First-principles data

At the HSE06+D3 level, a 2D slab of PdP₂S₆ [C2] (1 layer) shows a mean distance to the nearest neighbour of 2.061 Å, a height between the outermost atoms of 3.159 Å and a lattice constant a of 5.773 Å. According to r²SCAN, the (010) facet of CaMgNi₂In₄ [Amm2] (8.4 Å film) has a mean distance to the nearest neighbour of 2.639 Å, a distance between the film's outermost nuclei of 6.546 Å and a shortest distance between two atoms of 2.552 Å.